Crystal  Symmetry  Case  Theory  Remark  Result
Bi2PdZrO6  C2, No. 5  -  r2SCAN with HSE06 band edges  -  p-type limit of E_F − E_V 0.66 eV
NbRhS4  Pmn2_1, No. 31  -  DFT-HSE06  -  calculated 1L band gap 0.94 eV
spinel Y2MgS4  Fd-3m  interstitial S, in the growth that favours it most  r2SCAN with HSE06 band edges  -  charge-state +2 formation energy (E_F at the VB maximum) 0.09 eV; charge-state +1 formation energy (E_F at the VB maximum) 0.45 eV; charge-state 0 formation energy (E_F at the VB maximum) 1.18 eV; charge-state -2 formation energy (E_F at the VB maximum) 6.67 eV
YAgSn (10-10) surface  P6_3mc, No. 186  half a plane of Y termination above AgSn  DFT-r2SCAN  -  electron work function 2.60 eV
BaZn2(AsO4)2  P2_1/c, No. 14  point defect K_{Ba}  DD-RSH-CAM  -  (1+/0) CTL above the VBM 2.11 eV; (1+/0) CTL below the CBM 5.75 eV; (0/1−) CTL above the VBM 2.64 eV; (0/1−) CTL below the CBM 5.21 eV
Ba2MgB6O12 (01-15) surface  R-3, No. 148  2 O termination above O, from the bulk band edges  DFT-HSE06  -  ionization potential 7.68 eV
Ba3Se4I2 (110) surface  C2/c, No. 15  I termination above Se, from the bulk band edges  DFT-HSE06  -  electron affinity (EA) 3.28 eV
BeCdSn2As4  I-4  Al on Be's site, in the growth that favours it most  r2SCAN+rVV10 with HSE06 band edges  further charges may be stable  formation energy ΔE_f with the Fermi level at the center of the bandgap 0.07 eV